First-principles data

r2SCAN+rVV10 predicts that monoclinic LaRbSi2Te2O12 [No. 5] has a bulk modulus of 78 GPa.

r²SCAN gives Ca5Al2Si2N8 [Pbcn] a bulk modulus of 137 GPa.

r²SCAN gives trigonal Ga2Pt2Mg3Na [No. 156] a bulk modulus of 65 GPa.

r²SCAN predicts that Ni2Rh3Pt10Ag3 [P-3m1] has a bulk modulus of 218 GPa.

r²SCAN predicts that trigonal TaCa3Si2B3O14 [No. 150] has a bulk modulus of 146 GPa.

r2SCAN+rVV10 gives rhombohedral VLi2F6 [No. 148] a bulk modulus of 41 GPa.

r²SCAN predicts that trigonal Ir2MgO6 [No. 150] has a bulk modulus of 229 GPa.

r²SCAN gives monoclinic ZnSr2O3 [No. 15] a bulk modulus of 91 GPa.

r2SCAN+rVV10 gives rhombohedral Sn12BaTe13 [No. 148] a bulk modulus of 43 GPa.

r²SCAN predicts that tetragonal CuNi2Si [No. 123] has a bulk modulus of 197 GPa.

r2SCAN+U predicts that Ti3IrO8 [P-421m] has a bulk modulus of 245 GPa.

GGA-PBEsol gives TiVB3 [Cmcm] a bulk modulus of 277 GPa.